Simulation summary

* CeAl in Cmcm: HSE12 theoretical bandgap energy 0.0 eV
* Cs2LiAlCl6 in Fm-3m, Cd_Al, 1 in every 4 substituted: GGA-PBEsol (remark: doubtful: the moment doesn't fit the electron count, so bands are partly filled on this k-mesh) net spin magnetization integrated over the cell 0.786 Bohr magnetons, largest local magnetic moment (spin contribution) 0.022 Bohr magnetons
* SnGe5 in C2221, Ga_Ge (site 2 of 4), 1 in every 20 substituted: HSE06 hybrid DFT mean density of states in a window of roughly ±0.4 eV centred on EF 0.138 states/eV per atom
* Ti8O15 in P-1: GGA-PBEsol mean density of states in a window of roughly ±0.4 eV centred on EF 0.509 states/eV per atom, spin polarization near the Fermi level 3.44 %, largest local magnetic moment (spin contribution) 0.052 Bohr magnetons
* BiSb2GaTe6 in Cm, sheet, 1 layer: PBEsol+D3(BJ) electron affinity 4.4 eV
* Ti3TaAl8 in Amm2, V_Ti⁰ (site 1 of 3), 36-atom simulation cell, with respect to the elemental phases: SCAN+rVV10 (remark: doubtful: it includes the strain energy of another functional's geometry) formation enthalpy 2.0 eV
* TaW3Se7Te in P3m1, Mo_W (site 1 of 3), with 16.7% molybdenum: r2SCAN+D3(BJ) (remark: doubtful) net spin magnetization integrated over the cell 1.674 Bohr magnetons
* monoclinic Cu2SiS3, Sn_Si, 1 in every 6 substituted: r2SCAN meta-GGA lattice parameter a 6.369 angstrom, unit-cell edge length b 11.15 angstrom, unit cell dimension c 6.359 angstrom, mean dopant–neighbour distance over the 4 closest atoms 2.430 angstrom, relative variation of the volume per atom 2.371 %
* Ti4CoCu3 in I4mm, V_Ti⁰ (site 1 of 3), 32-atom supercell: GGA-PBEsol mean density of states in a window of roughly ±0.4 eV centred on EF 0.980 states/eV per atom
* Sc2GaAlN4 in C2/m, (010) surface, 4.6 Å film: r2SCAN meta-GGA electron affinity 3.0 eV
* Cd2SnS2Se(11-20) in P3m1, slab thickness = 9.9 Å: r2SCAN+D3(BJ) theoretical smallest direct gap 0.683 eV
* MgZrNi2, (010)-oriented film, slab thickness of about 10 Å, surface indexed in the ordered cell: HSE06 hybrid DFT WF 3.8 eV
* Pd3Au12In in P4/mmm, neutral Pd vacancy (site 2 of 2), 32-atom cell: MS1 mean density of states in a window of roughly ±0.4 eV centred on EF 0.329 states/eV per atom
* Fe7Ga3(100) in C2/m, slab thickness = 12.7 Å: r2SCAN+rVV10 WF 4.3 eV
* LiNi2IO6 in R3: LDA+U theoretical widest gap in the density of states around EF 1.333 eV, theoretical E_gap (HOMO-LUMO) 0.622 eV
* Hf3Zr9Mo3C14F in Cm: r2SCAN meta-GGA lattice parameter a 5.688 angstrom, unit-cell edge length b 9.853 angstrom, unit cell dimension c 13.42 angstrom